First-principles data

- BiSnIn (No. 62): GGA-PBEsol volume 28.1 Å³/atom
- NbTaN₂ (No. 51): LDA density of states within about 0.2 eV of the Fermi level 0.193 states/eV per atom
- cubic AlPt₃, (110) biaxial strain, ε = +1.6%: vdW-DF3-opt2 theoretical band gap 0.00 eV
- tetragonal scheelite lutetium orthoniobate, (001) biaxial strain, ε = +2.4%: WC theoretical smallest direct gap 3.804 eV
- VPt3 (Pm-3m), at 1.5 GPa: GGA-PBEsol density of states within about 0.2 eV of the Fermi level 1.062 states/eV per atom, spin polarisation near the Fermi level 73.83 %, largest spin moment on one atom 1.386 μB; vs observed: VPt3 (phase not stated) at ambient pressure: ordered moment 1 μB (for V, 1.7 K, atomically ordered)
- AuFeY₂ (No. 123), (001) biaxial strain, ε = +1.5%: WC (remark: doubtful: differences from other cells or methods may come from unequal k-meshes, smearings or other settings) magnetocrystalline anisotropy (positive for an easy axis) -0.186 meV/atom, magnetocrystalline anisotropy per volume (positive for an easy axis) -1.430 MJ/m³
- InScO₃ (No. 10): DD-RSH-CAM theoretical band gap 4.94 eV
- CaIn2S4 (R3m): CAM-B3LYP theoretical smallest direct gap 4.465 eV; vs observed: CaIn2S4 (Fd-3m): band gap 1.98 eV
- Al₂InN₂As (No. 156): LAK (remark: doubtful) reflectance at 589 nm 48.02 %, refractive index at 589 nm 1.608
- SbNS₂Cl₆ (No. 71): PBEsol+D3 theoretical smallest direct gap 1.677 eV
- ZrHfB₄ (No. 191), (101̄0) biaxial strain, ε = -1%: LDA volume 9.5 Å³/atom
- D019 Co₃W (No. 194), under biaxial strain of +2.4% in the (0001) plane, other dimensions fixed: MS-PBEl net magnetic moment 0.36 μB/atom